Formula  Case  Method  Remark  log10 of the rate in s⁻¹, normalized per bond, at the equilibrium gas loading for 1 bar and 400 °C  log10 of the rate in s⁻¹, normalized per bond, at the equilibrium gas loading for 1 bar and 900 °C
a-SiOC (9 at.% C, H-free, Si42C10O64 supercell)  reaction Si-C + CH3OH → Si-OCH3 + H-C of one molecule with one Si-C bond, at one 1.93 Å bond picked as typical, with the attacked Si bonded to 2 O and 2 C, and the leaving C to 4 Si at angles of 109°, 113° and 117° to the bond  transition-state theory on r2SCAN+rVV10  not checked against measurements; the glass is a bond-switching model; other bonds change too; no tunnelling or back reaction  -20.5  -10.2